| Compound | System | Functional | Remark | Bader charge of Hf (ground state) [e] | Bader charge of Hf (with the core hole, counting its charge) [e] | Adsorbate's gain of Bader electrons with the core hole (which overstates the charge transfer) |
|---|---|---|---|---|---|---|
| monoclinic HfO2(-111) hydroxylated to 2.3 bridged and 2.3 terminal OH groups/nm² | Hf atom (in HHfI2O; bonded to O and 2 I, and to 3 O of the surface) of the adsorbed product of the step O-HfI3* + H2O → O-HfI2(OH)* + HI (earlier: HfI4 binds at O-H and loses I as HI), adsorption density 0.76 nm⁻² | r2SCAN on r2SCAN+rVV10 geometries | the product may have lower forms | 2.45 | 2.43 | 0.48 |